DFT results

BaTi2Te4 (1 0 0) [P2/m] / r²SCAN+rVV10 / surface energy 0.4 J/m^2